PBE gives monoclinic In3Cu5O4 in C2/m a volume of 17.6 Å³ per atom.
PET-OMat-S (machine-learned potential) predicts that Chevrel phase Mo6CaS8 has a volume of 18.7 Å³ per atom.